Calculated properties

pristine AlN (10-10) facet, N atom (in C4H12N2Sn; bonded to 2 C and Sn, and to Al of the surface) of reacted Sn(NMe2)4 (split into C4H12N2Sn (on Al and N), C2H6N (on Al and N) and C2H6N (on Al)), adsorbed at a surface density of 0.59 × 10¹⁴ per cm² | HSE06 ΔSCF on r²SCAN+rVV10 geometries (remark: not checked against measurements; other products may be lower) | XPS chemical shift of N 1s relative to nitrogen bonded to 2 C and Sn in gaseous tetrakis(dimethylamino)tin: -0.63 eV
rutile stannic oxide in P4₂/mnm, No. 136, C_{O} defect, μ_tot(q = +5) = 1 μB, μ_tot(q = +4) = 0 μB, q = +4 in a metastable atomic configuration | r2SCAN meta-GGA (remark: it has rearranged away from the named sites; one charge is never the lowest (negative U); the same atoms are lower as another defect; an unsure charge correction; this method missed its lab check) | transition level (5+/4+) above E_v: 0.36 eV | transition level (5+/4+) below E_c: 1.41 eV
reaction TiBr* → Ti* + Br* on Al-terminated Al₃Ti(110) precovered with 5.7 Al(CH₃) per nm², slab area 1.4 × 10⁻¹⁴ cm² per cell | optB88-vdW//rev-vdW-DF2 (remark: the same calculation in rev-vdW-DF2 missed its lab check on clean surfaces' barriers; the layer rearranges into a lower form than its reference; an adsorbed state may be short-lived; the layer has a lower arrangement that the search missed; the barrier may be too high, as the path starts above the reactants' lowest state; the saddle has no imaginary mode on a rigid slab; counts from the reactant's rearranged layer; the top may be too high, as its layer is in a higher form than the reactant's; the search may have missed a lower arrangement of the layer) | reverse activation barrier from the separately adsorbed products: 0.86 eV
pristine α-Al₂O₃(0001), surface Al atom (bonded to 3 O, and to Cl of the adsorbate; 0.4 Å above the adsorbate-free surface's top heavy atom) beside the adsorbed product of the step BCl3 → BCl2* + Cl*, adsorbed at a surface density of 0.73 × 10¹⁴ per cm² | r²SCAN on r²SCAN+rVV10 geometries (remark: the product may have lower forms) | ground-state partial charge on Al from Bader analysis: 2.46 e | Bader atomic charge q(Al) in the core-hole final state, hole charge counted: 2.86 e
HfZrO4 in Pc, Mn on Hf's site, polar orthorhombic phase, Hf and Zr in alternate (001) planes, charge -1, spin 2, about C1 symmetry, nucleus: Zr with 7 O at 2.04 to 2.25 Å, 3.37 Å from the atom with the most spin | DD-PBE0 on HSE06 geometries (remark: hardly checked against measurements for such a metal; the isotropic part lacks core polarization) | anisotropic component (A∥ − A_iso)/2 of the ⁹¹Zr hyperfine tensor: -0.28 MHz
bilayer of GaSe-type GaInS2 (S-In-Ga-S from the bottom) on SnSe2 in AbC CaaC stacking, stacking sequence read from the bottom up, capital letters denote anions, lattice-matched by strain | optB86b-vdW (remark: not checked against measurements) | potential step (top vacuum minus bottom vacuum): 291.7 mV
a-Ga-Zn-O (cation ratio Ga:Zn = 1:1), Ga atom (with a share of the trapped electrons; neighbours O at 1.85, 1.96 and 2.31 Å; nearest metal Zn at 2.47 Å; 2.63 Å from the defect) at an O vacancy holding one H (charge -1; as H on metal; the missing O was bonded to 2 Ga and 1 Zn; nearest metals Ga at 1.9 Å, Zn at 2.1 Å, Ga at 2.6 Å, Zn at 3.0 Å and Zn at 3.1 Å) | HSE06 ΔSCF on r²SCAN geometries (remark: not checked against measurements; a learned potential made the glass; metals trap two of the electrons; without the cell's charged background, about 0.2 eV higher per unit of positive charge) | Ga 2p chemical shift in binding energy, referenced to the average of all Ga sites in the defect-free film: -0.21 eV
a-In-Zn-O (cation ratio In:Zn = 2:1), O atom (of a hydroxyl; neighbours In at 2.22 Å (which has 5 O), In at 2.30 Å (5 O), In at 2.44 Å (6 O); H at 0.975 Å; 0.98 Å from the defect) at two interstitial H from a split H2 (charge 0; as one H on metal and a hydroxyl; the metals nearest to either H are Zn at 1.7 Å, In at 2.1 Å, In at 2.6 Å, In at 2.8 Å and In at 2.9 Å) | r2SCAN meta-GGA (remark: not checked against measurements; a learned potential made the glass; with the core hole its sign may differ) | initial-state ΔBE(O 1s) vs. the O mean in the defect-free film: 1.04 eV | initial-state O 1s core-level shift (CLS) from the same atom's binding energy in the pristine structure: 1.53 eV
gaseous n-C3F7I, name: heptafluoro-1-iodopropane | G0W0@ωB97X-D3(BJ)//ωB97X-D3(BJ) (remark: not checked against measurements) | vertical ionization energy from occupied level 18 (counted from the HOMO, degenerate levels as one): 39.0 eV | vertical ionization energy from occupied level 20 (counted from the HOMO, degenerate levels as one): 40.6 eV
the reaction Co(CH3CH(CH3)NCHCNCH(CH3)CH3)* → Co* + CH3CH(CH3)NCHCNCH(CH3)CH3* on Co/Si-terminated CoSi2(110) | optB88-vdW//rev-vdW-DF2 (remark: this method puts whole depositions too far uphill) | reaction energy with each species adsorbed separately: -0.70 eV
single Ag atom adsorbed on a two-monolayer pseudomorphic Ag film on Mo(110) | r²SCAN+rVV10 (remark: not checked against measurements; probably depends on the cell's size; the added element's arrangement is assumed) | lowest hopping diffusion barrier: 0.242 eV
zinc-blende ZnSe in F-43m, No. 216, Li_{Zn}-Cl_{Se} associate, charge 0, C3v symmetry, local vibrational mode: the highest of 2, 2-fold degenerate | RPBE at r²SCAN's lattice | harmonic frequency calculated in the 64-atom host supercell with one k-point: 379 cm^-1
Mg_5/H:Si(100)-(2×1), each dimer atom singly H-capped, unreacted adsorbed state | rev-vdW-DF2 (remark: the same calculation in r2SCAN+rVV10 missed its lab check; a lower flat form between the capping groups may have been missed; a larger cell may hold a lower, longer shape; rests on an intact structure that is metastable against reacting with the surface; the flat form isn't level) | ΔE(upright or heaped − flat-lying): -0.15 eV
Ge(100)-(2×1), with one H on each dimer atom, etch step F2(g) → F (on a further Ge) + F (on the site's own Ge), with none of the surface's bonds parted, though Ge-Ge is stretched to 3.0 Å (the first reaction of F2 near the Ge-Ge back bond of (*Ge)2(*GeH)GeH), 1.28 nm² cell | r²SCAN+rVV10 | ΔZPE_rxn (separated reactants → product): 0.03 eV
hydroxyl-covered monoclinic HfO₂(-111) with OH densities of 2.3 nm⁻² (terminal) and 2.3 nm⁻² (bridging), C atom (in C12H30N4W; bonded to 3 H and N; C-N 1.48 Å) of reacted W(NtBu)2(NMe2)2 (turned into C12H31N4OW (with OH from the slab, on Hf and O)), adsorbed at a surface density of 0.57 × 10¹⁴ per cm² | PBEsol ΔSCF on r²SCAN+rVV10 geometries (remark: its lab check passed, but had no case like this; other products may be lower) | C 1s core ionization energy (relative to the vacuum level of the surface with no adsorbate, calibrated using one experimental peak): 289.56 eV
hafnon (hafnium orthosilicate), Hᵢ-Al_{Si} associate, ground-state structure at each charge state q | HSE06 hybrid DFT (remark: the pair may not be bound; not checked against measurements) | relaxation volume ΔV_rel of the -2 charge state, Fermi energy at the valence band edge: 9.1 Å3 | defect relaxation volume in charge state -2 at E_F = E_CBM: 1.2 Å3 | biaxial strain coefficient of the formation energy ((001) plane, tensile strain positive) in charge state -2, Fermi energy at the valence-band maximum: -34 meV/% | rate of change of the formation energy with uniaxial-stress tensile strain along [100], q = -2, Fermi energy at the valence band edge, lowest value over orientations: -29 meV/% | formation energy change per unit tensile strain under [100] uniaxial stress, highest value over orientations, q = -2, E_F at the valence band maximum: -4 meV/%
O vacancy with added F near the Al₂O₃/In-terminated InP(001) interface, 0.1 Å into the amorphous Al2O3 from interface 1, the upper cation-terminated (001) face of InP against Al2O3 | r2SCAN meta-GGA (remark: one site in one model; shallow levels aren't counted; includes a wider rearrangement of the stack) | charge state with the lowest formation energy at every Fermi level in the InP gap: 1 e
gas-phase reaction Nb((CH₃)₃CN)(N(CH₃)₂)3 + BCl₃ ⟶ Nb(BCl₂NC(CH₃)₃)(N(CH₃)₂)3Cl, an addition | PW6B95-D3(BJ)//ωB97X-D3(BJ) (remark: not checked against measurements) | enthalpy of the singlet transition state for step 1 of 2 relative to the separated reactants at 298 K: -7.0 kJ mol⁻¹
H₃PO₄-assisted hydrolysis of the Si-O bond of Si(OH)₂F-OH in aqueous solution, associative pathway, 3 additional explicit waters, etchant concentration 1 mol/L | ωB97M-V/SMD//B3LYP-D4 (remark: this method missed its lab check) | electronic energy of INT3 (adduct) relative to the separated reactants: -40.8 kJ mol⁻¹ | ΔE_elec of TS4 (Si–O cleavage) vs. separated reactants: -19.1 kJ mol⁻¹ | E_el(product complex) − E_el(separated reactants): -42.2 kJ mol⁻¹
non-crystalline SiC hydrogenated to 42 at.% H (cell formula Si₄₀C₄₄H₆₀), reaction Si-H + HBr → Si-Br + H2 of one molecule with one Si-H bond, at one Si–H bond of length 1.49 Å chosen for a low saddle-point energy, with nearest neighbours 1 H and 3 C for the attacked atom and 1 Si for the leaving atom | PBE0-D3(BJ) on r²SCAN+rVV10 geometries (remark: not checked against measurements; the glass is a bond-switching model) | energy of the molecular precursor state relative to the gas-phase molecule plus the empty glass: -0.12 eV
zinc blende AlN with Be on 16.7% of the cation sites and Ge on 16.7% of the cation sites, stress-free, one quasi-random Al32Be8Ge8N48 cell | r²SCAN+rVV10 | average effective coordination number of N: 4.0 | mean interatomic distance from N to its bonded neighbors: 1.868 Å
O vacancy decorated with 2 H atoms in the interfacial region of orthorhombic Hf₀.₅Zr₀.₅O₂(100) on amorphous SiO₂, 3.0 Å from interface 1, on the orthorhombic Hf₀.₅Zr₀.₅O₂ side | r2SCAN meta-GGA (remark: one site in one model; a metastable level in HSE06; the same calculation in HSE06 missed its lab check) | ε(+2/+1) above the valence band of orthorhombic-phase Hf₀.₅Zr₀.₅O₂: 3.98 eV | ε(+1/0) above the valence band of orthorhombic-phase Hf₀.₅Zr₀.₅O₂: 1.51 eV
ordered Ga₀.₅Al₀.₅Sb in P-4m2, No. 115, Naᵢ defect, alloy with ordered site occupancies | r²SCAN+rVV10 with HSE06 band edges + a hydrogenic model with r²SCAN's band mass (remark: a lower state may be missing; spin-orbit coupling matters here, and is left out) | donor level (+/0) above E_v: 1.08 eV | donor level (+/0) below E_c: 0.01 eV
a single Au adatom at a close-packed step of Al(100) | transition-state theory on PBEsol with r²SCAN+rVV10's prefactor (remark: the same calculation in r2SCAN+rVV10 missed its lab check on barriers) | single-path hop rate of a step-attached adatom along the step foot at 25 °C: 1500 s⁻¹ | single-path hop rate of a step-attached adatom along the step foot at 100 °C: 110000 s⁻¹ | single-path hop rate of a step-attached adatom along the step foot at 250 °C: 1.4e+07 s⁻¹ | single-path hop rate of a step-attached adatom along the step foot at 400 °C: 2.1e+08 s⁻¹